Simulation summary

PBE0-D3(BJ) predicts that the gas-phase reaction AlH3(NH3) → AlH3 + NH3 has a Al-N distance to the leaving ligand in the reactant of 2.060 Å, a total Wiberg-Mayer bond order to the leaving ligand of 0.43, a relaxed force constant of the bond that breaks of 110 N/m, a Bader charge on the leaving ligand in the reactant of 0.02 e and an electronic dissociation energy to unrelaxed fragments of 144 kJ/mol.
PBE0-D3(BJ) predicts that the gas-phase reaction AlCl2(NSi2H6) → AlCl2 + NSi2H6 (NSi2H6: disilylamido) has a Al-N distance to the leaving ligand in the reactant of 1.767 Å, a total Wiberg-Mayer bond order to the leaving ligand of 0.84, a relaxed force constant of the bond that breaks of 375 N/m, a Bader charge on the leaving ligand in the reactant of -0.80 e and an electronic dissociation energy to unrelaxed fragments of 466 kJ/mol.
PBE0-D3(BJ) gives the gas-phase reaction Al(NEt2)3 → Al(NEt2)2 + NEt2 a Al-N distance to the leaving ligand in the reactant of 1.788 Å, a total Wiberg-Mayer bond order to the leaving ligand of 0.86, a relaxed force constant of the bond that breaks of 352 N/m, a Bader charge on the leaving ligand in the reactant of -0.81 e and an electronic dissociation energy to unrelaxed fragments of 387 kJ/mol.
PBE0-D3(BJ) predicts that the gas-phase reaction AlMe3(NH2Me) → AlMe3 + MeNH2 has a Al-N distance to the leaving ligand in the reactant of 2.066 Å, a total Wiberg-Mayer bond order to the leaving ligand of 0.39, a relaxed force constant of the bond that breaks of 104 N/m, a Bader charge on the leaving ligand in the reactant of 0.02 e and an electronic dissociation energy to unrelaxed fragments of 140 kJ/mol.
PBE0-D3(BJ) gives the gas-phase reaction Al(NMe2) → Al + NMe2 a Al-N distance to the leaving ligand in the reactant of 1.804 Å, a total Wiberg-Mayer bond order to the leaving ligand of 0.97, a relaxed force constant of the bond that breaks of 319 N/m, a Bader charge on the leaving ligand in the reactant of -0.82 e and an electronic dissociation energy to unrelaxed fragments of 360 kJ/mol.